Calculated properties

MgZn4CdHg4Se4Te6 (No. 1) / PET-MAD-S 1.6+D3(BJ) (machine-learned potential) / E_form: -0.51 eV atom⁻¹